DFT results

Crystal & Space group & System & Theory & d(B–Hf) for the nearest Hf atom among the neighbours of B and of its original site [angstrom] & B–Hf stretching force constant for the nearest Hf among the neighbors of B and of its initial site [eV/Å²] & 4th shortest B···O contact distance among O atoms adjacent to B or to its initial position [angstrom] & B–O stretching force constant for the 4th nearest O among the neighbors of B and of its initial site [eV/Å²] & 5th shortest B···O contact distance among O atoms adjacent to B or to its initial position [angstrom] & B–O stretching force constant for the 5th nearest O among the neighbors of B and of its initial site [eV/Å²] \\
\hline
monoclinic hafnium oxide & #14 & Hf-site B (B_{Hf}), q = -1, B displaced from the lattice site on relaxation, similar to a vacancy–interstitial complex & hybrid DFT (HSE06) & 2.53 & 8.0 & 3.11 & -1.0 & 3.23 & -0.9 \\